Relaxed structures from a DFT study of NiCl adsorbed on Al/Ni-terminated NiAl(110) precovered with 7.5 CH3 per nm²

They can include metastable forms and reference structures, such as a clean host or a free molecule. Learned potentials proposed many of the starting structures, and made any amorphous part.

A slab (Al32C7ClH21Ni33), relaxed in rev-vdW-DF2 with the first 32 atoms held:
94
Lattice="9.9787 0 0 -3.3262 9.408 0 0 0 22.5" pbc="T T F"
Ni 0 0 6
Al 2.495 0 6
Ni 4.989 0 6
Al 7.484 0 6
Al -0.832 2.352 6
Ni 1.663 2.352 6
Al 4.158 2.352 6
Ni 6.652 2.352 6
Ni -1.663 4.704 6
Al 0.832 4.704 6
Ni 3.326 4.704 6
Al 5.821 4.704 6
Al -2.495 7.056 6
Ni 0 7.056 6
Al 2.495 7.056 6
Ni 4.989 7.056 6
Al 0.832 1.176 8.037
Ni 3.326 1.176 8.037
Al 5.821 1.176 8.037
Ni 8.316 1.176 8.037
Ni 0 3.528 8.037
Al 2.495 3.528 8.037
Ni 4.989 3.528 8.037
Al 7.484 3.528 8.037
Al -0.832 5.88 8.037
Ni 1.663 5.88 8.037
Al 4.158 5.88 8.037
Ni 6.653 5.88 8.037
Ni -1.663 8.232 8.037
Al 0.832 8.232 8.037
Ni 3.326 8.232 8.037
Al 5.821 8.232 8.037
Al -0.821 2.345 9.978
Al 5.846 4.706 9.973
Al 2.505 7.048 9.978
Al -0.825 9.384 9.973
Ni 5.009 0.013 10.085
Ni 1.688 2.334 10.058
Al 4.166 2.346 10.131
Ni 6.647 2.329 10.085
Ni -1.616 4.714 10.104
Al 0.854 4.688 10.087
Ni 3.352 4.687 10.058
Al -2.481 7.047 10.092
Ni 0.007 7.008 10.104
Ni 5.012 7.084 10.111
Al 4.163 9.404 10.106
Ni 6.634 9.377 10.111
Ni 3.2 1.045 11.992
Al 0.788 1.192 12.029
Ni 8.318 1.292 11.962
Ni -0.046 3.464 11.959
Al 7.467 3.559 12.027
Ni 5.071 3.691 11.992
Ni 6.58 5.842 11.953
Ni 1.708 5.945 11.959
Al 4.128 5.916 12.029
Al 0.797 8.238 12.027
Ni 3.217 8.191 11.962
Ni -1.651 8.313 11.953
Al 2.488 3.533 12.138
Al 5.801 1.19 12.258
Al -0.803 5.859 12.33
Al 5.811 8.239 12.327
C -0.301 2.028 13.68
Ni 3.853 2.568 13.727
C 6.418 4.486 13.681
C 2.977 6.666 13.679
C -0.428 8.918 13.681
H -0.201 3.081 14.018
H 6.565 5.551 13.971
H 2.017 6.22 14.017
H -1.382 8.424 13.971
H 2.892 0.518 14.14
H 8.701 1.657 14.057
H 5.465 4.157 14.14
H 3.001 7.71 14.056
H 7.197 3.924 14.236
H 0.363 8.371 14.236
H 0.468 1.48 14.263
H 3.75 6.124 14.263
C -0.763 5.831 14.383
C 5.766 8.271 14.373
Cl 5.711 1.254 14.599
H 4.918 8.871 14.742
H -0.841 4.809 14.781
H 0.175 6.246 14.781
H -1.588 6.415 14.819
H 5.665 7.259 14.795
H 6.687 8.702 14.795
H 1.915 3.934 14.962
C 2.8 3.312 15.158
H 3.526 3.902 15.748
H 2.492 2.433 15.752

A slab (Al32C7ClH21Ni33), relaxed in rev-vdW-DF2 with the first 32 atoms held:
94
Lattice="9.9787 0 0 -3.3262 9.408 0 0 0 22.5" pbc="T T F"
Ni 0 0 6
Al 2.495 0 6
Ni 4.989 0 6
Al 7.484 0 6
Al -0.832 2.352 6
Ni 1.663 2.352 6
Al 4.158 2.352 6
Ni 6.652 2.352 6
Ni -1.663 4.704 6
Al 0.832 4.704 6
Ni 3.326 4.704 6
Al 5.821 4.704 6
Al -2.495 7.056 6
Ni 0 7.056 6
Al 2.495 7.056 6
Ni 4.989 7.056 6
Al 0.832 1.176 8.037
Ni 3.326 1.176 8.037
Al 5.821 1.176 8.037
Ni 8.316 1.176 8.037
Ni 0 3.528 8.037
Al 2.495 3.528 8.037
Ni 4.989 3.528 8.037
Al 7.484 3.528 8.037
Al -0.832 5.88 8.037
Ni 1.663 5.88 8.037
Al 4.158 5.88 8.037
Ni 6.653 5.88 8.037
Ni -1.663 8.232 8.037
Al 0.832 8.232 8.037
Ni 3.326 8.232 8.037
Al 5.821 8.232 8.037
Al -0.804 2.345 9.978
Al 5.849 4.702 9.976
Al 2.51 7.032 9.978
Al -0.82 9.382 9.976
Ni 1.715 2.345 10.109
Al 4.178 2.338 10.098
Ni 6.67 2.334 10.059
Ni -1.614 4.721 10.122
Al 0.864 4.681 10.123
Ni 3.35 4.658 10.109
Al -2.478 7.044 10.097
Ni 0.001 7.004 10.122
Ni 5.016 7.067 10.091
Ni 1.686 9.398 10.059
Al 4.174 9.398 10.059
Ni 6.651 9.379 10.091
Ni 3.273 1.069 11.943
Ni 8.323 1.25 11.932
Ni 5.072 3.614 11.944
Ni 3.259 8.203 11.929
Al 0.806 1.189 12.037
Ni -0.07 3.428 11.975
Al 7.481 3.538 12.025
Al 4.136 5.899 12.039
Ni 6.577 5.851 11.966
Ni 1.734 5.979 11.976
Al 0.822 8.231 12.025
Ni -1.661 8.312 11.966
Al 5.834 1.167 12.168
Al 2.546 3.491 12.303
Al -0.806 5.862 12.323
Al 5.811 8.239 12.281
C -0.134 2.162 13.738
C 6.347 4.319 13.665
C 2.902 6.455 13.742
C -0.295 9.039 13.664
Ni 4.294 9.309 13.899
H 3.094 0.672 14.032
H 5.386 3.914 14.034
H 6.418 5.374 14.007
H -1.265 8.621 14.007
H 8.883 1.788 14.137
H -0.008 3.207 14.082
H 1.959 5.988 14.086
H 2.935 7.487 14.139
H 7.117 3.775 14.25
H 0.475 8.495 14.249
H 0.651 1.594 14.279
H 3.7 5.904 14.282
C 2.665 3.405 14.354
C -0.829 5.878 14.374
Cl 5.918 1.104 14.56
C 5.788 8.252 14.566
H 2.606 2.374 14.731
H 3.615 3.808 14.732
H 5.778 7.164 14.715
H 6.814 8.619 14.713
H 1.854 3.975 14.835
H -0.929 4.866 14.796
H 0.089 6.313 14.797
H -1.675 6.473 14.753
H 5.184 8.685 15.425

A slab (Al32C7ClH21Ni33), relaxed in rev-vdW-DF2 with the first 32 atoms held:
94
Lattice="9.9787 0 0 -3.3262 9.408 0 0 0 22.5" pbc="T T F"
Ni 0 0 6
Al 2.495 0 6
Ni 4.989 0 6
Al 7.484 0 6
Al -0.832 2.352 6
Ni 1.663 2.352 6
Al 4.158 2.352 6
Ni 6.652 2.352 6
Ni -1.663 4.704 6
Al 0.832 4.704 6
Ni 3.326 4.704 6
Al 5.821 4.704 6
Al -2.495 7.056 6
Ni 0 7.056 6
Al 2.495 7.056 6
Ni 4.989 7.056 6
Al 0.832 1.176 8.037
Ni 3.326 1.176 8.037
Al 5.821 1.176 8.037
Ni 8.316 1.176 8.037
Ni 0 3.528 8.037
Al 2.495 3.528 8.037
Ni 4.989 3.528 8.037
Al 7.484 3.528 8.037
Al -0.832 5.88 8.037
Ni 1.663 5.88 8.037
Al 4.158 5.88 8.037
Ni 6.653 5.88 8.037
Ni -1.663 8.232 8.037
Al 0.832 8.232 8.037
Ni 3.326 8.232 8.037
Al 5.821 8.232 8.037
Al 2.507 0.004 10.004
Al -0.8 2.345 9.971
Al 5.837 4.696 9.968
Ni -0.005 7.026 10.03
Al 2.496 7.045 9.972
Al 7.474 7.022 10.021
Ni 5.018 0.015 10.137
Al 4.181 2.34 10.115
Ni 6.668 2.327 10.116
Ni 1.7 2.379 10.121
Ni -1.63 4.71 10.074
Al 0.853 4.696 10.087
Ni 3.339 4.664 10.098
Ni 5.013 7.071 10.095
Al 4.165 9.405 10.132
Ni 6.638 9.373 10.09
Ni 6.599 5.845 11.939
Ni 1.675 5.941 11.943
Ni -1.747 8.211 11.853
Ni 3.284 1.136 11.989
Al 0.848 1.154 12.033
Ni 8.4 1.325 11.951
Ni -0.063 3.5 11.962
Al 7.476 3.575 12.026
Ni 5.045 3.657 11.951
Al 4.13 5.909 12.011
Ni 3.202 8.139 11.957
Al 0.76 8.212 12.026
Al -0.812 5.895 12.248
Al 5.849 1.176 12.328
Al 2.52 3.541 12.338
Al 5.791 8.246 12.332
C -0.292 1.99 13.652
C 6.307 4.379 13.657
C 3.022 6.754 13.653
Ni -0.61 7.604 13.918
H 8.729 1.603 14.047
H -0.192 3.038 14.006
H 5.325 3.985 13.995
H 6.375 5.429 14.009
H 2.052 6.354 14.007
H 3.069 7.809 14.001
H 0.489 1.436 14.213
H 3.796 6.226 14.245
Cl 2.921 0.298 14.277
H 7.05 3.821 14.262
C 5.979 1.213 14.367
C 2.479 3.651 14.38
H -0.942 4.834 14.402
C 5.805 8.255 14.375
H 6.952 1.565 14.739
H 1.678 4.319 14.727
C -0.833 5.881 14.725
H 6.761 8.665 14.733
H 5.807 0.211 14.787
H 5.199 1.868 14.782
H 2.313 2.663 14.829
H 3.428 4.032 14.788
H 5.721 7.236 14.785
H 4.986 8.854 14.803
H -1.728 6.129 15.328
H 0.075 5.912 15.36

A slab (Al32C7ClH21Ni33), relaxed in rev-vdW-DF2 with the first 32 atoms held:
94
Lattice="9.9787 0 0 -3.3262 9.408 0 0 0 22.5" pbc="T T F"
Ni 0 0 6
Al 2.495 0 6
Ni 4.989 0 6
Al 7.484 0 6
Al -0.832 2.352 6
Ni 1.663 2.352 6
Al 4.158 2.352 6
Ni 6.652 2.352 6
Ni -1.663 4.704 6
Al 0.832 4.704 6
Ni 3.326 4.704 6
Al 5.821 4.704 6
Al -2.495 7.056 6
Ni 0 7.056 6
Al 2.495 7.056 6
Ni 4.989 7.056 6
Al 0.832 1.176 8.037
Ni 3.326 1.176 8.037
Al 5.821 1.176 8.037
Ni 8.316 1.176 8.037
Ni 0 3.528 8.037
Al 2.495 3.528 8.037
Ni 4.989 3.528 8.037
Al 7.484 3.528 8.037
Al -0.832 5.88 8.037
Ni 1.663 5.88 8.037
Al 4.158 5.88 8.037
Ni 6.653 5.88 8.037
Ni -1.663 8.232 8.037
Al 0.832 8.232 8.037
Ni 3.326 8.232 8.037
Al 5.821 8.232 8.037
Al -0.827 2.345 9.976
Al 5.825 4.693 10.006
Al 2.522 7.037 9.965
Al -0.817 9.4 9.966
Al 4.163 2.334 10.062
Ni 6.668 2.342 10.054
Ni 1.694 2.363 10.099
Ni -1.645 4.707 10.137
Al 0.838 4.693 10.127
Ni 3.318 4.66 10.106
Ni 0.013 7.02 10.106
Al -2.465 7.06 10.065
Ni 5.018 7.082 10.088
Ni 1.688 9.402 10.067
Al 4.176 9.404 10.095
Ni 6.655 9.374 10.091
Ni 3.254 1.121 11.942
Ni 4.961 3.539 11.942
Ni 6.641 5.9 11.905
Ni 1.74 6.01 11.945
Ni 3.243 8.17 11.943
Ni -1.636 8.338 11.936
Al 0.796 1.196 12.007
Ni 8.32 1.273 11.955
Ni -0.121 3.44 11.959
Al 4.188 5.864 12.028
Al 0.805 8.263 12.025
Al 7.403 3.565 12.116
Al 5.821 1.157 12.172
Al 2.481 3.53 12.329
Al -0.804 5.88 12.327
Al 5.821 8.247 12.327
C -0.328 2.011 13.65
C 3.016 6.719 13.638
C -0.363 9.081 13.639
H 3.031 0.72 14
H 8.684 1.613 14.022
Ni 6.145 2.879 13.977
H -0.268 3.061 14.005
H 6.621 5.597 13.968
H 2.071 6.279 14.013
H 3.065 7.757 14.025
H -1.337 8.673 13.984
H 0.45 1.473 14.23
H 3.809 6.179 14.197
H 0.402 8.543 14.236
C 2.44 3.543 14.37
C -0.686 5.925 14.37
C 5.813 8.29 14.372
C 6.285 4.678 14.492
Cl 5.88 0.856 14.696
H 0.264 6.345 14.733
H 4.988 8.915 14.745
H 2.361 2.525 14.782
H 3.382 3.96 14.751
H 1.608 4.137 14.778
H -0.769 4.911 14.791
H -1.499 6.529 14.801
H 5.698 7.286 14.801
H 6.753 8.702 14.773
H 5.295 4.888 14.935
H 7.032 4.49 15.294

A slab (Al32C7ClH21Ni33), relaxed in rev-vdW-DF2 with the first 32 atoms held:
94
Lattice="9.9787 0 0 -3.3262 9.408 0 0 0 22.5" pbc="T T F"
Ni 0 0 6
Al 2.495 0 6
Ni 4.989 0 6
Al 7.484 0 6
Al -0.832 2.352 6
Ni 1.663 2.352 6
Al 4.158 2.352 6
Ni 6.652 2.352 6
Ni -1.663 4.704 6
Al 0.832 4.704 6
Ni 3.326 4.704 6
Al 5.821 4.704 6
Al -2.495 7.056 6
Ni 0 7.056 6
Al 2.495 7.056 6
Ni 4.989 7.056 6
Al 0.832 1.176 8.037
Ni 3.326 1.176 8.037
Al 5.821 1.176 8.037
Ni 8.316 1.176 8.037
Ni 0 3.528 8.037
Al 2.495 3.528 8.037
Ni 4.989 3.528 8.037
Al 7.484 3.528 8.037
Al -0.832 5.88 8.037
Ni 1.663 5.88 8.037
Al 4.158 5.88 8.037
Ni 6.653 5.88 8.037
Ni -1.663 8.232 8.037
Al 0.832 8.232 8.037
Ni 3.326 8.232 8.037
Al 5.821 8.232 8.037
Ni 0.042 0.008 10.041
Al 2.522 0.009 10.024
Al 4.16 2.304 10.037
Ni -1.65 4.702 9.99
Al 0.833 4.691 10.045
Ni 3.366 4.692 9.976
Al 5.867 4.708 10.04
Al 7.488 7.017 10.037
Ni 6.659 2.245 10.129
Ni 1.613 2.346 10.082
Al -0.823 2.359 10.064
Ni 5.031 7.04 10.078
Ni 0.081 7.096 10.129
Al 2.526 7.059 10.064
Al 4.158 9.367 10.077
Ni 1.666 9.382 10.289
Ni -1.689 8.22 11.849
Ni 5.014 3.522 11.851
Ni 8.383 1.149 11.987
Ni 3.255 1.173 11.992
Al 7.464 3.503 12.006
Al 2.537 3.571 11.996
Ni 1.706 5.816 11.96
Al -0.828 5.915 12.001
Ni -0.039 3.572 12.087
Al 4.156 5.841 12.053
Ni 3.359 8.163 12.091
Al 5.839 8.262 12.082
Al 0.833 1.186 12.231
Ni 6.625 5.902 12.217
Al 5.835 1.17 12.373
Al 0.841 8.178 12.41
C 2.658 4.95 13.747
Ni 8.178 4.8 13.784
C 9.113 0.567 13.854
C 2.209 1.237 13.885
H 3.316 1.272 13.984
C 3.493 7.952 14.102
H 2.62 3.929 14.179
H 3.588 5.362 14.186
H 1.817 5.474 14.222
H 5.883 8.94 14.242
H 8.169 0.951 14.261
C 5.669 1.862 14.298
C 0.244 7.847 14.338
H -0.084 1.132 14.375
H 1.827 2.123 14.411
H 5.039 2.767 14.364
C 6.612 5.876 14.379
H -0.854 7.855 14.442
H 1.909 0.348 14.45
H 2.642 7.394 14.498
H 4.4 7.46 14.487
Cl -0.16 3.677 14.575
H 5.629 5.448 14.612
H 6.617 6.951 14.601
H 3.464 8.951 14.552
H 6.649 2.136 14.723
H 0.572 6.863 14.705
H 5.213 1.099 14.953
H 0.652 8.616 15.014
H 7.271 5.454 15.213

A slab (Al32C7H21Ni32), relaxed in rev-vdW-DF2 with the first 32 atoms held:
92
Lattice="9.9787 0 0 -3.3262 9.408 0 0 0 22.5" pbc="T T F"
Ni 0 0 6
Al 2.495 0 6
Ni 4.989 0 6
Al 7.484 0 6
Al -0.832 2.352 6
Ni 1.663 2.352 6
Al 4.158 2.352 6
Ni 6.652 2.352 6
Ni -1.663 4.704 6
Al 0.832 4.704 6
Ni 3.326 4.704 6
Al 5.821 4.704 6
Al -2.495 7.056 6
Ni 0 7.056 6
Al 2.495 7.056 6
Ni 4.989 7.056 6
Al 0.832 1.176 8.037
Ni 3.326 1.176 8.037
Al 5.821 1.176 8.037
Ni 8.316 1.176 8.037
Ni 0 3.528 8.037
Al 2.495 3.528 8.037
Ni 4.989 3.528 8.037
Al 7.484 3.528 8.037
Al -0.832 5.88 8.037
Ni 1.663 5.88 8.037
Al 4.158 5.88 8.037
Ni 6.653 5.88 8.037
Ni -1.663 8.232 8.037
Al 0.832 8.232 8.037
Ni 3.326 8.232 8.037
Al 5.821 8.232 8.037
Al -0.819 2.343 9.974
Al 5.838 4.692 9.963
Al 2.501 7.051 9.97
Al -0.827 9.404 9.969
Ni 5.026 0.009 10.074
Ni 6.651 2.309 10.103
Ni 1.672 2.371 10.079
Al 4.175 2.353 10.078
Ni -1.624 4.719 10.104
Al 0.845 4.699 10.12
Ni 3.324 4.669 10.09
Ni 0.004 7.018 10.074
Al 7.489 7.039 10.078
Ni 5.022 7.07 10.09
Al 4.167 9.397 10.119
Ni 6.638 9.393 10.079
Ni 3.267 1.13 11.891
Ni 5.019 3.631 11.932
Ni 6.567 5.817 11.932
Ni -1.639 8.303 11.891
Ni 8.364 1.288 11.955
Ni -0.091 3.444 11.955
Al 7.451 3.55 12.013
Al 4.129 5.901 12.001
Ni 1.697 6.008 11.954
Ni 3.218 8.159 11.953
Al 0.754 8.287 12.036
Al 0.858 1.157 12.076
Al 5.8 1.157 12.331
Al 2.493 3.525 12.299
Al -0.82 5.905 12.33
Al 5.824 8.235 12.299
C -0.376 2.031 13.661
C 6.317 4.348 13.657
C 2.997 6.705 13.655
H 8.633 1.626 14.019
H -0.318 3.082 14.018
H 5.348 3.943 14.011
H 6.386 5.395 14.014
H 2.038 6.291 14.03
H 3.067 7.748 14.028
H 0.394 1.489 14.249
H 7.082 3.798 14.244
H 3.78 6.153 14.216
C 2.514 3.472 14.343
C 5.882 8.232 14.343
C 5.702 1.148 14.372
C -0.851 5.992 14.372
H 5.526 0.128 14.745
H 4.864 1.769 14.725
H 2.521 2.429 14.697
H -1.677 6.631 14.719
H 6.864 8.586 14.696
H 6.625 1.519 14.848
H 1.632 3.977 14.768
H 3.408 3.959 14.762
H -0.966 5.001 14.841
H 0.082 6.432 14.756
H 5.734 7.225 14.762
H 5.105 8.886 14.769
